First-principles data

HSE06-D3//r²SCAN+rVV10 run on acetic acid adsorbed on Si(111), with one Cl on each top Si atom, coverage 0.87 per nm², intact (remark: not checked against measurements) finished: adsorption energy (negative if bound) = -0.24 eV
r²SCAN+rVV10 run on vacuum-separated ZrO2 (112) slab containing 8 cation planes and constructed from the tetragonal structure (space group P42/nmc), indexed with a = 3.6 Å, b = 3.6 Å, c = 5.2 Å, no adsorbates (remark: not checked against measurements; it may have no barrier to the lower form; only metastable) finished: mean effective coordination number CN_eff for cation plane 1 from the top surface and its counterpart from the bottom surface = 5.0, mean effective coordination number CN_eff for cation plane 2 from the top surface and its counterpart from the bottom surface = 6.7, mean effective coordination number CN_eff for cation plane 3 from the top surface and its counterpart from the bottom surface = 6.8, mean effective coordination number CN_eff for cation plane 4 from the top surface and its counterpart from the bottom surface = 7.0
LAK on r²SCAN geometries run on amorphous 2:3:1 indium-gallium-zinc oxide, O atom (bonded to 1 In and 2 Ga; to 1 In and 3 Ga without the defect; 3.30 Å from the defect) at interstitial H (charge -1; as a hydroxyl; nearest metals Zn at 2.5 Å, Ga at 2.5 Å, Ga at 2.6 Å, Ga at 2.8 Å and Ga at 3.2 Å) (remark: such values missed their lab check; a learned potential made the glass; metals trap two of the electrons, and in HSE06 such forms are almost never as stable as charge +1) finished: ¹⁷O quadrupole coupling constant (C_Q) = 4.79 MHz
DD-PBE0 on HSE06 geometries run on β-gallia (space group C2/m, no. 12), C(O), charge +1, spin 1/2, on the O site with 3 Ga at a mean 1.87 Å, about Cs symmetry, nucleus: Ga with 5 O at 1.91 to 2.10 Å and 1 C at 2.27 Å, 2.27 Å from the atom with the most spin (remark: this charge is never the stable one; the sign means little, as η is near 1) finished: ⁶⁹Ga quadrupolar coupling constant C_Q = 11.8 MHz
rev-vdW-DF2 run on CH2CH* → CH2* + CH* over the Si-terminated (011) facet of IrSi (b < a < c) (remark: this method missed its lab check) finished: activation barrier relative to the adsorbed reactant = 1.51 eV
r²SCAN run on a-InGaZnO4 obtained at a quenching rate of 3 K ps⁻¹, In atom (bonded to 6 O at 2.06 to 2.23 Å), quenched sample no. 2, free of defects (remark: such values missed their lab check, which had only other elements; a learned potential made the glass; the sign means little, as η is near 1) finished: C_Q(¹¹⁵In) = -170 MHz, electric field gradient asymmetry parameter = 0.92
r²SCAN+rVV10//rev-vdW-DF2 run on reaction Ta(Cp)* → Ta(cyclo[CCHCHCHCH])* + H* on Si-terminated TaSi2(10-12) (remark: this method puts whole depositions too far uphill) finished: ΔE of reaction with adsorbates at infinite separation = 0.19 eV
transition-state theory on rev-vdW-DF2//r²SCAN+rVV10 run on clean (110) surface of tungsten, reaction HfCp(NMe2)3 → C11H22HfN3* + H* (by C-H scission; HfCp(NMe2)3 = (cyclopentadienyl)tris(dimethylamido)hafnium) at a full inhibitor layer of acetylacetone (enol) (bound by Hacac → C5H7O2* + ½ H2; 2.7 per nm²), less one molecule per cell,, A = 1.48 nm², P = 10 Pa (remark: not checked against measurements; with estimated vibrations) finished: activation energy of the reaction from the adsorbed state, from the local Arrhenius slope at 250 °C = 1.10 eV, log10 of the surface reaction rate constant relative to the adsorbed state, k in s⁻¹, T = 250 °C = 2.5, log10 of the reverse rate constant in s⁻¹ at 250 °C = 3.2, log10 of the reactive uptake coefficient at 250 °C = -3.0
rev-vdW-DF2 run on adsorbed CN on the (111) surface of molybdenum, periodic surface cell of 1.2 square nanometres finished: work function at an adsorbate density of 7.5 nm⁻² = 4.89 eV, mean Bader charge per adsorbate at 7.5 per nm² = -1.39 e, work function at an adsorbate density of 9.2 nm⁻² = 5.94 eV, mean Bader charge per adsorbate at 9.2 per nm² = -1.28 e
r²SCAN+rVV10 run on aluminum–scandium co-doped tetragonal ZrO2 (P42/nmc), on 6.25% and 6.25% of cation sites respectively, with 3.12% of O sites vacant as compensation, fully relaxed, single Zr28Al2Sc2O62 SQS (remark: the tetragonal cell is distorted, and is tetragonal only on average) finished: mean BEC of Al = 3.16 e, mean BEC of Zr = 5.34 e, mean BEC of Sc = 3.92 e, mean BEC of O = -2.64 e
HSE run on 4H-carborundum (space group P63mc, no. 186), Ar(i) (remark: the carriers may be the host's own; a lower state may be missing; a charge may not be stable; the host's gap may be too narrow; this method missed its lab check) finished: (+2/+1) charge transition level above the VBM = 1.38 eV, (+2/+1) charge transition level below the CBM = 1.76 eV, (+1/0) charge transition level above the VBM = 1.57 eV, (+1/0) charge transition level below the CBM = 1.57 eV
scalar-relativistic r²SCAN run on isolated B⁰–Ne⁰ atom pair, lowest state found, head-on (180° c.m. scattering), c.m. energies (remark: not checked against measurements) finished: minimum interatomic separation R_min in a collision at 1000 eV = 0.2221 Å, minimum interatomic separation R_min in a collision at 3000 eV = 0.1202 Å
r²SCAN-D4/SMD//B3LYP-D4 run on the aqueous cleavage of the Si-Ge bond of SiH-Ge at a corner of a ten-atom cage cut from silicon and capped with H, as on a (111) face, with Si elsewhere (a cluster model of SiGe) by OH⁻, 3 further explicit waters, etchant at 1 mol/L, an alternative to the lowest path found, associative path (remark: this method missed its lab check; rough, as a constrained structure stands in for a saddle; ωB97M-V's barriers for Ge and SiGe are far above those from measured etch rates) finished: free energy of activation ΔG_act (25 °C, max. rise from reactants or any prior minimum) = 53.8 kJ mol⁻¹
harmonic transition-state theory on rev-vdW-DF2 run on reaction Ir(Me-amd)* → Ir(CH3NC(CH3)NCH2)* + H* on Al/Ir-terminated IrAl(110), Me-amd: N,N'-dimethylacetamidinate (remark: this method missed its lab check on barriers) finished: base-10 logarithm of the forward reaction rate constant in s⁻¹ at 200 °C = 8.2, base-10 logarithm of the forward reaction rate constant in s⁻¹ at 300 °C = 8.8, base-10 logarithm of the forward reaction rate constant in s⁻¹ at 400 °C = 9.3, log10 k_b (s⁻¹ per site, unit coverages) at 300 °C = 6.8
PBE0-D3(BJ) run on gaseous [Sc(OSiMe3)3]2 finished: min. d(Sc-O) (central atom–ligand) = 1.892 Å, maximum Sc-O distance between the central atom and its ligands = 2.064 Å, IAO atomic charge at the Sc centre = 1.42 e, Q_Bader of the central Sc = 2.13 e, internuclear distance between the central atoms = 3.128 Å
ωB97M-V/SMD//B3LYP-D4 with no outer waters run on [Ru(C6H4O2)(H2O)4] species in an aqueous medium, octahedral, singlet, ligand bound by 2 phenolic O; ligand, in any protonation state: catecholate finished: Wiberg bond order from Ru to the ligand's phenolic O = 0.42, lowest Ru–OH2 Wiberg bond index = 0.23, highest WBI among the Ru–H2O bonds = 0.28
ωB97M-V//PBE0-D3(BJ) run on the gas-phase reaction Ti(iPr)(NMe2)3 → Ti(NMe2)3 + iPr (remark: unsure, as CCSD(T) disagrees) finished: BDE at 298 K = 224.9 kJ mol⁻¹, Gibbs free energy of reaction at 298 K and 1 bar = 167 kJ mol⁻¹, Gibbs free energy of reaction at 500 K and 1 bar = 127 kJ mol⁻¹, Gibbs free energy of reaction at 700 K and 1 bar = 89 kJ mol⁻¹
HSE run on substitutional Sn on the W site next to Se vacancy in freestanding 2H-WSe2 monolayer finished: highest accessible stable charge state q = 1 e, lowest stable charge state = -2 e
HSE run on ordered Ga0.125Al0.875N (space group Cm, no. 8), P(N), ordered alloy, 2a site coordinated by 3 Al and 1 Ga at an average distance of 1.91 Å finished: full width at half maximum of the emission band at 300 K for electron capture at charge +1 = 0.53 eV
scalar-relativistic ωB97M-V run on isolated Zn⁰–Ta⁰ atom pair, lowest potential curve found, separated-atom asymptote set to zero (remark: not checked against measurements) finished: interatomic potential energy U(r) at r = 0.35 Å = 7719.3 eV, interatomic potential energy U(r) at r = 0.4 Å = 5198.1 eV, interatomic potential energy U(r) at r = 0.45 Å = 3630.3 eV, interatomic potential energy U(r) at r = 0.5 Å = 2604.6 eV, interatomic potential energy U(r) at r = 0.6 Å = 1392.1 eV, interatomic potential energy U(r) at r = 0.7 Å = 756.3 eV
PBEsol on HSE06 geometries run on β-trisilicon tetranitride, nearest-neighbor Va(N)–Si(N) pair, charge -1, spin 1/2, on the N site with 3 Si at a mean 1.74 Å and the N site with 3 Si at a mean 1.74 Å, about C1 symmetry, nucleus: Si with 2 N at 1.77 Å and 2 Si at 2.17 to 2.48 Å, 3.1 Å from the atom with the most spin (remark: this charge is never the stable one) finished: spin density integrated over the atom's Voronoi cell = 0.073 electrons
DD-r²SCAN run on germanium-I, Zn(Ge), energetically preferred configuration in each charge state finished: ΔV_rel (q = -2, E_F = E_V) = 1.9 Å3, relaxation volume of the defect with charge -2, electron chemical potential at the CBM = -13.6 Å3, dE_f/dε_∥ ((001) biaxial strain, tension positive, charge state -2, E_F = E_VBM) = -11 meV/%, rate of change of formation energy with axial tensile strain, stress applied along [110] only, charge -2, electron chemical potential at the valence band maximum = -5 meV/%
r²SCAN run on Cu at the fcc Al Σ7 (321)[-111] symmetric tilt GB, replacing aluminum 1.8 Å from the grain-boundary plane, one solute atom for every 1.19 nm² (remark: this method missed its lab check) finished: dopant or impurity segregation energy, bulk Al substitutional site as zero (negative if trapped) = -0.21 eV
r²SCAN+rVV10 run on polar orthorhombic (Pca21) ZrO2 with Ba on 3.12% of the cation sites and compensating vacancies on 1.56% of the O sites, (001) film at +3% biaxial strain, one quasi-random Zr31BaO63 cell, uniform polarization reversal with the polar and spacer layers swapping roles finished: volume per cation at the transition state = 35.85 Å3, theoretical electronic band gap (at the transition state) = 3.99 eV
LAK on r²SCAN+rVV10 geometries run on 2H-MoSe2 (P63/mmc) with a substitutional Re_Mo density of 5.0×10²⁰ cm⁻³ (3.12% of the Mo sublattice), bulk layered compound, periodic impurities in the neutral charge state, lattice vectors from r2SCAN+rVV10 before doping, SOC off (remark: not checked against measurements) finished: energy of the conduction valley at 0.25 of the way from K to H relative to the band edge (undoped host) = 0.172 eV, depth of the valence valley at K below the valence band edge (undoped host) = 0.315 eV, change on doping in the depth of the valence valley at K below the valence band edge = -0.006 eV
r²SCAN run on amorphous 1:3:2 indium-gallium-zinc oxide, Ga atom (with a share of the trapped electrons; neighbours O at 1.88, 1.89 and 1.95 Å; nearest metal Ga at 2.57 Å; 1.76 Å from the defect) at an O vacancy (charge 0; the missing O was bonded to 2 Ga and 1 Zn; nearest metals Ga at 1.5 Å, Ga at 1.8 Å, Zn at 2.7 Å, Ga at 3.4 Å and Zn at 3.5 Å) (remark: such values missed their lab check; a learned potential made the glass) finished: gallium-71 quadrupolar coupling C_Q = -20.7 MHz, electric field gradient asymmetry parameter = 0.74
r²SCAN+rVV10 run on ferroelectric o-phase (Pca21) ZrO2 (001) layer between two grounded Ti-terminated TiN (111) contacts, 8 cation planes thick, rocksalt TiN coherently strained to the film, sharp interfaces, no domain walls, polarization with respect to cubic fluorite, plane number increasing across the film in the polarization direction (remark: not checked against measurements) finished: out-of-plane polar cation–anion displacement δ_z in cation plane 2 = 0.23 Å, out-of-plane polar cation–anion displacement δ_z in cation plane 3 = 0.25 Å, out-of-plane polar cation–anion displacement δ_z in cation plane 4 = 0.25 Å, out-of-plane polar cation–anion displacement δ_z in cation plane 5 = 0.25 Å, out-of-plane polar cation–anion displacement δ_z in cation plane 6 = 0.24 Å, out-of-plane polar cation–anion displacement δ_z in cation plane 7 = 0.23 Å
binary-encounter-Bethe (BEB) theory on Hartree-Fock orbitals with an ωB97M-V threshold run on gaseous Ta(NtBu)(NMe2)2, name: (tert-butylimido)bis(dimethylamido)tantalum (remark: not checked against measurements; Hartree-Fock's electronic state may differ from DFT's) finished: maximum total electron ionization cross section σ_max = 33.1 Å², E(σ_max) for electron-impact ionization = 74 eV
HSE06 on r²SCAN geometries run on amorphous 4:1:1 indium-gallium-zinc oxide, O atom (bonded to 3 In; 3.03 Å from the defect) at an O vacancy holding two H (charge +2; as one H on metal and a hydroxyl; the missing O was bonded to 4 In; nearest metals In at 2.1 Å, In at 2.2 Å, In at 2.3 Å, In at 2.7 Å and In at 3.6 Å) (remark: such values missed their lab check; a learned potential made the glass; includes a lasting rearrangement of the glass) finished: ¹⁷O quadrupole coupling constant (C_Q) = 5.20 MHz
r²SCAN + transition-state theory with r²SCAN vibrations run on YSi (space group Cmcm), 0.2 at.% excess Y (remark: this method missed its lab check on diffusion in compounds; a lower path may exist) finished: E_a(Si, ∥ c, 300 °C) for net transport, non-tracer = 1.27 eV, base-10 logarithm of the net-transport diffusion coefficient of silicon along [001], as distinct from its tracer value, in cm²/s at 100 °C = -19.8, base-10 logarithm of the net-transport diffusion coefficient of silicon along [001], as distinct from its tracer value, in cm²/s at 300 °C = -13.8, base-10 logarithm of the net-transport diffusion coefficient of silicon along [001], as distinct from its tracer value, in cm²/s at 400 °C = -12.2, Arrhenius pre-exponential term for net Si transport diffusivity along [001], not tracer diffusivity = 0.002 cm²/s, V_a of D_Si parallel to the c-axis (net-transport diffusivity, not tracer) = 0.47 atomic volumes
HSE run on oxygen vacancy near the a-HfO2/a-InGaZnO4 interface, site in the amorphous HfO2 film, 4.4 Å off interface 2, CN = 3 (Hf), electron chemical potential at the a-InGaZnO4 VBM, with respect to O2 molecules (remark: one site in one model; not converged with the cell's size; a lower structure may be missing; not checked against measurements) finished: formation energy of the +2 charge state = -2.12 eV
r²SCAN run on P21/c HfO2, epitaxial constraint: polar phase (111), biaxial strain 0%, orientation chosen by lowest energy for this phase (remark: not checked against measurements; the monoclinic phase is strongly distorted) finished: shortest axis of the pseudocubic unit cell = 5.060 Å, second-longest pseudocubic lattice parameter = 5.172 Å, maximum pseudocubic lattice parameter = 5.409 Å